Computed values

Compound, Space group, Functional, Result
CdZn3Te4, P-43m, r2SCAN+rVV10, me* 0.12 m₀
KRbGeBr4, I4mm, r2SCAN+rVV10, energy separation between the two highest valence bands 1.92 eV
Y5SrTe6, C2/m, r2SCAN+rVV10, reflectivity (450 nm) 12 %; reflectivity (550 nm) 13 %; reflectivity (633 nm) 30 %; reflectivity (650 nm) 35 %
Ruddlesden-Popper Fe2Sr3O7, -, r2SCAN+U, plasma energy 2.32 eV; rms electron group velocity at EF 5.68 ×10⁵ m/s; resistivity–mean free path product (ρλ) 57.9 ×10⁻¹⁶ Ω m²; minimum plasma energy ħω_p 0.67 eV; Drude plasma energy (maximum over directions) 2.81 eV; electrical resistivity times electron mean free path (ρ·λ) for transport along the best axis 40.6 ×10⁻¹⁶ Ω m²
AlKSiS4, I-4, r2SCAN+rVV10, in-plane (ab) electron effective mass 1.9 m₀; electron effective mass along [001] 3.3 m₀
AlVTi2, Fm-3m, r2SCAN meta-GGA, nearest-neighbour bond length d(Ti–Al) 2.75 Å; nearest-neighbour bond length d(Ti–V) 2.75 Å
Ag4Pt, C2/m, r2SCAN meta-GGA, avg. Bader charge (Pt) -0.42 e; avg. Bader charge (Ag) 0.11 e
In9Sc2Sr3, Immm, r2SCAN meta-GGA, number of 3d electrons per scandium atom in filled states 1.8; Sc 3d-band center vs. EF (occupied states) -1.26 eV; number of 5s electrons per indium atom in filled states 1.2; In 5s-band center vs. EF (occupied states) -5.70 eV; number of 5p electrons per indium atom in filled states 2.4; In 5p-band center vs. EF (occupied states) -2.46 eV
MgEr2Ge2, P4/mbm, r2SCAN meta-GGA, N(EF) 0.25 per eV per atom
RhRu2Ta, P4/mmm, r2SCAN meta-GGA, ΔHf -0.35 eV atom⁻¹
Ni3ZrSc2, Cmmm, r2SCAN meta-GGA, mean Bader atomic volume of scandium 11.0 Å3; mean Bader atomic volume of zirconium 14.1 Å3; mean Bader atomic volume of nickel 19.8 Å3
AlPt5Pd2, I4/mmm, r2SCAN meta-GGA, number of 4d electrons per palladium atom in filled states 9.3; Pd 4d-band center vs. EF (occupied states) -2.67 eV; number of 5d electrons per platinum atom in filled states 8.9; Pt 5d-band center vs. EF (occupied states) -3.53 eV; number of 3p electrons per aluminum atom in filled states 2.1; Al 3p-band center vs. EF (occupied states) -5.20 eV
Fe14CoSi, Cmmm, r2SCAN meta-GGA, N(EF) 0.52 per eV per atom
Ta3InSe6, P63/mcm, r2SCAN+rVV10, mean Bader atomic volume of indium 30.2 Å3; mean Bader atomic volume of tantalum 14.2 Å3; mean Bader atomic volume of selenium 28.3 Å3
Hf2CTe, P63/mmc, r2SCAN meta-GGA, Te 5p-band center vs. EF (occupied states) -4.48 eV
TaCaAs2, R-3m, r2SCAN meta-GGA, density of states at the Fermi level with spin-orbit coupling 0.51 per eV per atom